DFT results

Calculations on the complex formed by La incorporated on the Hf sublattice and Zr incorporated on the Hf sublattice in m-hafnium dioxide (charge +1, spin 1, about C1 symmetry, nucleus: O with 1 Zr at 2.05 Å, 1 Hf at 2.22 Å, 1 O at 2.29 Å and 1 La at 2.34 Å, with the most spin) with r2SCAN on HSE06 geometries yield a quadrupole coupling eQVzz/h of ¹⁷O of -7.70 MHz and a net spin on the atom (in its Voronoi cell) of 0.458 electrons.